Computed values

Compound, Case, Method, Remark, Minimum log10 ratio of the uptake rate on W(110) to that on Si3N4 at 250 °C, Minimum log10 ratio of the uptake rate on W(110) to that on Si3N4 at 400 °C, Upper estimate of log10 of the uptake rate on W(110) relative to Si3N4 at 250 °C, Upper estimate of log10 of the uptake rate on W(110) relative to Si3N4 at 400 °C
bare W(110) versus amorphous Si3N4 with 4.3 NH2 and 4.3 NH per nm², "initial uptake of WCl5 after the inhibitor acetic acid (100 Pa; a layer with a one-molecule gap in each cell wherever it stays), precursor at 10 Pa", transition-state theory on r2SCAN+rVV10 (no better than guessing on published processes), "this method missed its lab check on sticking probabilities; first steps on ideal surfaces, not a film's selectivity; one patch of a glass that a learned potential made; the limits are for a further step that takes 1 s or no time; the slab has a lower form; this approach missed its lab check on selectivity; uptake on Si3N4 is rough; uptake on W(110) is rough", -6.1, -4.6, 6.5, -2.4